Simulation summary

Mn2AlNbS6 in R3 by PET-OMat-S (machine-learned potential) -> volume 18.2 Å³ per atom
InPb4Te5 in I4/mmm, -3% uniaxial deformation along [100] by r2SCAN meta-GGA -> volume 33.7 Å³ per atom
CdZnSi in P-6m2 by PET-MAD-S 1.6 (machine-learned potential) -> bulk modulus 61 GPa
RhPtPb4 in Cmme, +2% uniaxial deformation along [100] by DFT-LDA (remark: doubtful) -> density of states within about 0.4 eV of the Fermi level 0.533 states/eV per atom
YAlSi2O7 in C2 by GGA-PBE -> density 3.815 g/cm³, mean distance to the nearest neighbour 1.714 Å, lattice constant a 6.562 Å, lattice constant b 8.326 Å, lattice constant c 4.602 Å, β of the conventional cell 100.4 °
Cu2Al2S3Se in C2 by GGA-PBE (remark: doubtful: it includes the strain energy of another functional's geometry) -> formation energy -0.76 eV per atom
GaSc2N3 in P3m1 by GGA-PBE -> density 4.099 g/cm³, mean distance to the nearest neighbour 2.038 Å, lattice constant a 3.459 Å, lattice constant c 15.76 Å, mean distance from the Sc site to its 4 nearest neighbours 2.091 Å
PbMgSeTe in P3m1 by PET-OMAD-S (machine-learned potential) -> elastic constant C11 42.40 GPa, elastic constant C12 21.74 GPa, elastic constant C13 18.41 GPa, elastic constant C33 46.71 GPa, elastic constant C44 -16.73 GPa
MgZn2O3 in P3m1, 17% unlike-species pairs, P3m1 ordering by MACE-MPA-0 (machine-learned potential) -> energy relative to the P3m1 order with 33% unlike pairs 1.920 meV/atom
KNaLi2Se2 in P4mm, biaxial ε_∥ = -2%, (001) plane by PET-OMat-S (machine-learned potential) -> volume 22.8 Å³ per atom
B2TaNbO8 in I-4m2 by GGA-PBE -> calculated band gap 3.03 eV
LiGaSSe in P3m1, +1% biaxial strain in the (0001) plane by r²SCAN+rVV10 -> density of states within about 0.2 eV of the Fermi level 0.159 states/eV per atom